Computed values

| Crystal | Symmetry | Case | Theory | Remark | ⁶¹Ni quadrupole coupling constant [MHz] |
|---|---|---|---|---|---|
| MgO (magnesium oxide) | Fm-3m, No. 225 | Ni replacing Mg (Ni_Mg), charge 0, spin 1, about Oh symmetry, nucleus: Ni with 6 O at 2.11 Å, part of the defect and with the most spin | PBEsol on HSE06 geometries | not checked against measurements | 0.00 |
| B4 ZnO | - | Ni replacing Zn (Ni_Zn), charge 0, spin 1, about Cs symmetry, nucleus: Ni with 4 O at 1.96 to 1.99 Å, part of the defect and with the most spin | DD-PBE0 on HSE06 geometries | not checked against measurements | -30.4 |